First-principles data

Compound; Space group; Theory; Result
Al3 Ni1 Y2; P6_3/mmc, no. 194; r2SCAN meta-GGA; "unscreened plasma energy of free electrons 3.47 eV; least unscreened plasma energy over polarisations 3.19 eV; lowest plasmon 14.96 eV; sunlight absorbed by an opaque piece 44 %; daylight through a 10 nm film 23 %; width of hyperbolic range 0.00 eV"
BaAu2GaAl; P4/nmm; r2SCAN meta-GGA; "unscreened plasma energy of free electrons 4.50 eV; least unscreened plasma energy over polarisations 3.13 eV; lowest plasmon 10.58 eV; plasmonic quality −ε1/ε2 at 633 nm 0.93; sunlight absorbed by an opaque piece 31 %; daylight through a 10 nm film 30 %"
Sc2MgNb; Cmmm; r2SCAN meta-GGA; "unscreened plasma energy of free electrons 3.83 eV; least unscreened plasma energy over polarisations 3.23 eV; lowest plasmon 12.77 eV; plasmonic quality −ε1/ε2 at 633 nm 0.21; sunlight absorbed by an opaque piece 39 %; daylight through a 10 nm film 26 %"
Ba1 Ga2 Pd2 Sc1; P-3m1, no. 164; r2SCAN meta-GGA; "unscreened plasma energy of free electrons 3.82 eV; least unscreened plasma energy over polarisations 2.30 eV; lowest plasmon 11.32 eV; plasmonic quality −ε1/ε2 at 633 nm 0.08; sunlight absorbed by an opaque piece 42 %; daylight through a 10 nm film 35 %"
Al1 Pd4 Sr4; P4_2/n, no. 86; r2SCAN meta-GGA; "unscreened plasma energy of free electrons 2.58 eV; least unscreened plasma energy over polarisations 2.13 eV; lowest plasmon 6.51 eV; plasmonic quality −ε1/ε2 at 633 nm 0.50; sunlight absorbed by an opaque piece 41 %; daylight through a 10 nm film 46 %"
MgInSn2; P4/mmm; r2SCAN meta-GGA; "unscreened plasma energy of free electrons 9.06 eV; least unscreened plasma energy over polarisations 8.13 eV; lowest plasmon 12.43 eV; plasmonic quality −ε1/ε2 at 633 nm 1.5; sunlight absorbed by an opaque piece 14 %; daylight through a 10 nm film 13 %"
Al1 Hf1 Ru1 Sc1; P4mm, no. 99; r2SCAN meta-GGA; "unscreened plasma energy of free electrons 2.32 eV; least unscreened plasma energy over polarisations 1.97 eV; lowest plasmon 14.02 eV; sunlight absorbed by an opaque piece 45 %; daylight through a 10 nm film 15 %; width of hyperbolic range 0.00 eV"
Co2 In1 V1; P4/mmm, no. 123; r2SCAN meta-GGA; "unscreened plasma energy of free electrons 2.15 eV; least unscreened plasma energy over polarisations 1.55 eV; lowest plasmon 14.07 eV; sunlight absorbed by an opaque piece 45 %; daylight through a 10 nm film 14 %; width of hyperbolic range 0.00 eV"
Fe5Pt; Cmmm; r2SCAN meta-GGA; "unscreened plasma energy of free electrons 6.17 eV; least unscreened plasma energy over polarisations 6.10 eV; plasmonic quality −ε1/ε2 at 633 nm 0.19; sunlight absorbed by an opaque piece 35 %; daylight through a 10 nm film 24 %; mean interband ε2 from 800 to 2500 nm 31"
Cu5 Ti1; Cmmm, no. 65; r2SCAN meta-GGA; "unscreened plasma energy of free electrons 4.05 eV; least unscreened plasma energy over polarisations 2.94 eV; lowest plasmon 12.13 eV; sunlight absorbed by an opaque piece 42 %; daylight through a 10 nm film 18 %; width of hyperbolic range 0.00 eV"
B1 Pt6 Sb1 Sr2; R-3m, no. 166; r2SCAN meta-GGA; "unscreened plasma energy of free electrons 3.51 eV; least unscreened plasma energy over polarisations 3.30 eV; lowest plasmon 12.46 eV; plasmonic quality −ε1/ε2 at 633 nm 0.38; sunlight absorbed by an opaque piece 39 %; daylight through a 10 nm film 28 %"
TiWTc; Cmcm; r2SCAN meta-GGA; "unscreened plasma energy of free electrons 5.62 eV; least unscreened plasma energy over polarisations 4.25 eV; lowest plasmon 11.10 eV; sunlight absorbed by an opaque piece 41 %; daylight through a 10 nm film 13 %; width of hyperbolic range 0.00 eV"